r²SCAN gives a complex of Al on the La site and Ge on the La site in A-lanthanum oxide (charge -3, atom: Al with 4 O at 1.76 to 1.80 Å, part of the defect) a Bader charge of Al (ground state) of 2.46 e. r2SCAN+rVV10 predicts that the reaction Na-O + HF → Na-F + H-O of one molecule with one Na-O bond in Na₂Si₂O₅ (amorphous) (at one 2.55 Å bond picked for a low transition state, with the attacked Na bonded to 5 O, and the leaving O to 1 Si and 3 Na at angles of 84°, 89° and 161° to the bond, in the product) (remark: a learned potential made the glass; other bonds change too; the molecule falls apart with no barrier; the attacked bond doesn't fully break) has a distance from the attacked Na to the leaving O of 3.01 Å, a distance from the attacked Na to the molecule's F of 2.32 Å, a distance from the molecule's F to the transferred H of 1.40 Å and a distance from the leaving O to the transferred H of 1.04 Å. r2SCAN on HSE06 geometries predicts that Be on C's site next to Mg on C's site in C (Fd-3m) (charge 0, spin 1, about C3v symmetry, nucleus: C with 4 C at 1.53 to 1.55 Å, 2.38 Å from the atom with the most spin, mean of 3 alike) (remark: in a test radical the isotropic part was over 25% off the all-electron value) has an isotropic ¹³C hyperfine coupling a of 12.4 MHz and an axial ¹³C hyperfine coupling b (A∥ = a + 2b) of 2.25 MHz. r²SCAN gives Si at the Σ3 (111)[11̄0] symmetric tilt grain boundary of bcc Ta (Ta substitutional site, 1.4 Å off the boundary plane, 1 solute/0.76 nm²) (remark: this method missed its lab check) a segregation energy from a substitutional site in bulk Ta (negative if bound) of -0.76 eV. r2SCAN+rVV10 gives the band of the rock of CH3 bonded to C (mixed with the twist of CH2 bonded to C and Mo; the higher in wavenumber of 2 such; one mode per cell) at the reacting site after the step O-MoCl4* + AlEt3 → O-MoEtCl3* + AlEt2Cl (earlier: MoCl5 binds at O-H and loses Cl as HCl) on Q³ α-cristobalite SiO₂(101) surface (4.9 SiOH nm⁻²) (cell covering 1.6 square nanometres) (remark: not checked against measurements; the product may have lower forms) an infrared intensity (per cell, field normal to the surface) of 0.0 km/mol. r2SCAN with HSE06 band edges gives Au on Te's site in alpha-TeO2 (P41212) (remark: such peaks were too low in GaN) an emission peak if radiative (hole capture at charge -2) of 1.53 eV. HSE06 ΔSCF on r2SCAN+rVV10 geometries predicts that an I atom (in H2ISi; bonded to Si, and to Ga of the surface) of reacted SiH2I2 (split into H2ISi (on Ga and N) and I (on Ga)) on bare (101̄0) face of GaN (1.01 nm⁻² coverage) (remark: its lab check passed, but had no case like this; other products may be lower) has a core-level I 3d5/2 binding energy (from the vacuum level of the adsorbate-free surface, calibrated to one measured line) of 625.50 eV. PBE0-D3(BJ) on r2SCAN+rVV10 geometries gives the reaction Ge-O + HCl → Ge-Cl + H-O of one molecule with one Ge-O bond in amorphous GeO2 (at one 1.74 Å bond picked as typical, with the attacked Ge bonded to 4 O, and the leaving O to 2 Ge at an angle of 126° to the bond) (remark: not checked against measurements; a learned potential made the glass) an energy of the molecule beside the bond before it reacts (relative to the free gas and the empty glass) of -0.14 eV. RPBE//r2SCAN+rVV10 predicts that the reaction BH2* → BH* + H* (decomposition of an adsorbed fragment; the group's H moves to a surface Si atom that is three or more bonds from its site, and its B atom bonds to a surface Si atom that is two bonds from its site) at the two atoms of one dimer (Si-BH2 and Si-H) on otherwise clean Si(001)-(2×1) with one subsurface C atom directly below the reaction site (cell cross-section 2.36 nm² parallel to the surface) (remark: r2SCAN+rVV10 missed its lab check on barriers; a further reaction gives a lower product; may be too high, as neighbouring dimers tilt alike at a saddle; the surface rearranged as it relaxed) has a reverse barrier of 1.03 eV. HSE06//r2SCAN+rVV10 gives initially bare amorphous HfO2, after adsorbing 15.1 HF per nm² (1.20 nm² cell) (remark: a rebuilt layer, which a real surface needn't reach; one patch of a glass that a learned potential made) a shift of the vacuum level from the unmodified surface (against the potential deep in the slab) of 0.20 eV. r2SCAN+rVV10 predicts that one Cd atom on free-standing monolayer InSe with one Se vacancy in the upper face (at the transition state for passing through) has a height above the sheet's mid-plane of -3.58 Å, a Bader charge of Cd of 0.73 e, a Hirshfeld moment of Cd of 0.00 μB, a net spin moment of 0.0 μB, a shortest Cd-Se distance of 2.50 Å and a shortest Cd-In distance of 3.05 Å. HISS gives (V_O + Cl) near the interface of amorphous Al₂O₃ with overlying orthorhombic Hf₀.₅Zr₀.₅O₂(100) (depth in a-Al₂O₃ = 0.0 Å, relative to interface 1) (remark: one site in one model; shallow levels aren't counted) a stable charge with the Fermi level at the VBM of orthorhombic Hf0.5Zr0.5O2 of 3 e and a stable charge with the Fermi level at the CBM of orthorhombic Hf0.5Zr0.5O2 of -2 e. ωB97M-V//ωB97X-D3(BJ) predicts that the gas-phase dissociation Cu(nacnac)(CNMe) → Cu(CNMe) + nacnac (CNMe: methyl isocyanide, nacnac: N,N'-dimethyl-2,4-pentanediiminato) (remark: not checked against measurements) has a bond dissociation energy at 0 K of 4.21 eV. r2SCAN on HSE06 geometries predicts that Al on the Si site in zircon (ZrSiO₄) (charge +1, spin 1, about C2 symmetry, nucleus: Zr with 8 O at 2.06 to 2.30 Å, 2.22 Å from the atom with the most spin, mean of 2 alike) (remark: a lower, rearranged state exists; the isotropic part is numerically unsure by about 3 MHz; the isotropic part lacks core polarization; in a test radical the isotropic part was over 25% off the all-electron value) has an isotropic ⁹¹Zr hyperfine coupling a of 3.74 MHz. transition-state theory on RPBE//r2SCAN+rVV10 gives the reaction AsH3(g) → AsH2* + H* (dissociative adsorption; AsH2 goes to the Ga atom and H to the As atom) at two bonded surface atoms (bare Ga and bare As) on bare GaAs(110) with an in-plane strain of +3.0% (cell cross-section 1.44 nm² parallel to the surface) (remark: r2SCAN+rVV10 missed its lab check on barriers) a log10 of the rate of crossing the barrier in s⁻¹ (from the gas at 1 Torr, per free site, 400 °C) of -5.3, a log10 of the rate of crossing the barrier in s⁻¹ (from the gas at 1 Torr, per free site, 550 °C) of -3.9 and a log10 of the rate of crossing the barrier in s⁻¹ (from the gas at 1 Torr, per free site, 700 °C) of -2.8. PBE0-D3(BJ)//ωB97X-D3(BJ) gives the gas-phase ligand exchange via proton transfer IrCl₃ + HN(CH₃)₂ → Ir(N(CH₃)₂)Cl₂ + HCl (remark: the same calculation in ωB97M-V missed its lab check on transition metals' reaction enthalpies; strong spin-orbit coupling is left out) a reaction enthalpy at 298 K of -63.1 kJ/mol. harmonic transition-state theory on RPBE//rev-vdW-DF2 predicts that the reaction SiI* + H* → HI* + Si* on Si-terminated HfSi(210) (axes b < c < a) (remark: the path's real top is probably higher; only an estimate, as no saddle converged) has a log10 of the forward rate constant in s⁻¹ (200 °C, per site at unit coverages) of 1.5, a log10 of the forward rate constant in s⁻¹ (300 °C, per site at unit coverages) of 3.6, a log10 of the forward rate constant in s⁻¹ (400 °C, per site at unit coverages) of 5.1 and a log10 of the backward rate constant in s⁻¹ (300 °C, per site at unit coverages) of 10.3. harmonic transition-state theory on RPBE//rev-vdW-DF2 gives the elementary step MoOCl₄* → MoCl₄* + O* on CO-covered Mo(110) with 10.7 preadsorbed CO per nm² (1.12 nm² of surface per periodic cell) (remark: it may split as it lands; a ligand has nearly left the adsorbed molecule; the layer rearranges into a higher form than its reference, and a lower one may exist; only an estimate, as no saddle converged) a log10 of the backward rate constant in s⁻¹ (300 °C, per site at unit coverages) of -3.6. r²SCAN predicts that a freestanding 1.27-nm-diameter nanowire oriented along the [110] direction of tantalum carbide (TaC) (Fm3̄m, cubic) (36 atoms per unit cell, composition Ta₁₈C₁₈) has a share of the bulk's bonds lost in the ideal cut (bonds of up to 2.68 Å) of 17 % and a share of undercoordinated atoms in the ideal cut of 50 %. TASK on r2SCAN+rVV10 geometries predicts that the Mo(110)/w-Al₀.₆₇Sc₀.₃₃N(0001)/Mo(110) capacitor in short circuit (8 cation planes thick, ordered alloy with zigzag chains of the rarer cation, bcc Mo strained to fit the film, single domain, with 1/3 O added for each outermost cation at its top interface, polarized away from the top interface) (remark: not checked against measurements; an interface reacted) has a shift of the top interface's electron barrier from the stoichiometric interface's of 0.41 eV. r2SCAN+rVV10 gives a restructured, hydroxylated tetragonal-phase SrTiO₃(001) slab, SrO-terminated, with OH bridging pairs of Sr and lattice OH, with 3.3 HF per square nanometre adsorbed (simulation cell with a 1.21 nm² cross-section parallel to the surface) a mean Bader charge before the modification (surface O bonded to 1 H of the added atoms) of -1.33 e, a mean Bader charge after the modification (surface O bonded to 1 H of the added atoms) of -1.26 e, a mean length of the intact back bonds to Sr before the modification (surface O bonded to 1 H of the added atoms) of 2.535 Å and a mean length of the intact back bonds to Sr after the modification (surface O bonded to 1 H of the added atoms) of 2.744 Å. r²SCAN predicts that a P interstitial defect in molybdenum mononitride (MoN) (Pnma, orthorhombic) (lowest-energy site, P kicks out N and occupies its site, P coordinated by 6 Mo and 7 N, host N displaced off-lattice) has a vibrational energy ħω of P in the fixed host (lowest of three modes) of 55 meV, a vibrational energy ħω of P in the fixed host (middle of three modes) of 57 meV and a vibrational energy ħω of P in the fixed host (highest of three modes) of 60 meV. PBEsol ΔSCF on r2SCAN+rVV10 geometries predicts that a C atom (bonded to N and 3 C) of intact adsorbed Ta(NtBu)(NEt2)3 on amorphous Al₂O₃ with 7.2 OH groups/nm² (0.45 nm⁻² coverage) (remark: not checked against measurements; one small patch, and a learned potential made the glass; the surface is metastable, as it has a lower form; at best metastable, as a reacted form is lower) has a core-level C 1s binding-energy shift (relative to C bonded to N and 3 C in gaseous Ta(NtBu)(NEt2)3) of -0.55 eV. r²SCAN gives the asymmetric 33.6° grain boundary (-2 -13 5)/(-3 -3 2) (Σ33) in fcc Au an excess volume per area of 0.38 Å. r²SCAN predicts that a Ga atom (bonded to 4 O; 3.82 Å from the defect) at an O vacancy holding two H (charge 0; as two H on metals; the missing O was bonded to 3 Ga; nearest metals Ga at 1.7 Å, Ga at 1.9 Å, Ga at 2.3 Å, Ga at 3.3 Å and Ga at 3.4 Å) in non-crystalline Ga-Zn oxide of metal composition Ga:Zn = 5:1 (remark: such values missed their lab check; a learned potential made the glass) has a quadrupole coupling C_Q of ⁷¹Ga of 14.7 MHz and a field-gradient asymmetry η of 0.46. PBEsol ΔSCF on r2SCAN+rVV10 geometries gives an I atom (bonded to Ti, and to 3 Rh of the surface; one of 3 alike) of intact adsorbed TiI4 on bare Rh(111) surface (1.01 nm⁻² coverage) (remark: its lab check passed, but had no case like this; partly dissociated, with a bond stretched by over 18%; at best metastable, as a reacted form is lower) a core-level I 3d5/2 binding energy (from the Fermi level, calibrated to one measured line) of 619.94 eV. r2SCAN ΔSCF predicts that the nearest metal to an H on metal at an O vacancy holding two H (charge +2) in non-crystalline In-Zn oxide of metal composition In:Zn = 5:1 (remark: not checked against measurements; a learned potential made the glass; some sites include a lasting rearrangement of the glass) has a scatter (1σ) of the core-level In 3d binding-energy shift (over 4 sites where that is In) of 0.21 eV. r²SCAN predicts that brittle cleavage parallel to the (101) crystallographic plane of titanium trialuminide (TiAl₃) (I4/mmm, tetragonal) (tetragonal D0_22-ordered, space group I4/mmm (No. 139)) (remark: this method missed its lab check; r2SCAN probably overstates the clean faces' magnetism; leaves out plastic flow and lattice trapping) has a Griffith mode-I fracture toughness (lowest over the crack front's directions) of 0.91 MPa m^0.5 and a Griffith mode-I fracture toughness (highest over the crack front's directions) of 0.93 MPa m^0.5. DD-PBE0 on HSE06 geometries predicts that a complex of B on the Si site and Y on the Hf site in zircon-type hafnium silicate (charge -1, spin 1/2, about Cs symmetry, nucleus: Y with 8 O at 2.22 to 2.44 Å, part of the defect, 2.44 Å from the atom with the most spin) has a net spin on the atom (in its Voronoi cell) of 0.011 electrons. LAK on r2SCAN geometries gives an O atom (bonded to 4 Zn; 2.81 Å from the defect) at an O vacancy (charge +2; the missing O was bonded to 2 Ga and 2 Zn; nearest metals Zn at 2.1 Å, Ga at 2.2 Å, Ga at 2.5 Å, Zn at 2.6 Å and Zn at 3.1 Å) in amorphous Ga-Zn oxide (Ga:Zn = 1:2) (remark: such values missed their lab check; a learned potential made the glass; includes a lasting rearrangement of the glass; the sign means little, as η is near 1) a quadrupole coupling C_Q of ¹⁷O of 0.97 MHz. r2SCAN+rVV10//rev-vdW-DF2 gives the reaction RuO3* → RuO2* + O* on Ru(0001) precovered with 15.7 Si per nm² (1.02 nm² cell) (remark: the same calculation in rev-vdW-DF2 missed its lab check on clean surfaces' barriers; the surface itself rearranges; an adsorbed state may be short-lived; the barrier may be far too high, as the path may not begin at the reactant's lowest pose; the layer is metastable; only an estimate, as no saddle converged) an activation barrier from the adsorbed reactant of 0.64 eV. r2SCAN+rVV10 gives the band of the O-H stretch of OH bonded to Al (one mode per cell) at the reacting site after the step O-AlMe(OiPr)* + H2O → O-Al(OH)(OiPr)* + CH4 (earlier: AlMe2(OiPr) monomer binds at O-H and loses Me as CH4) on amorphous InGaZnO₄ with 6.9 OH/nm² (cell covering 1.2 square nanometres) (remark: such values missed their lab check in r2SCAN+rVV10; one small patch, and a learned potential made the glass; the product may have lower forms) a harmonic wavenumber of 3910 cm-1, an anharmonic wavenumber (Morse estimate) of 3725 cm-1 and a harmonic wavenumber with D in place of H of 2848 cm-1.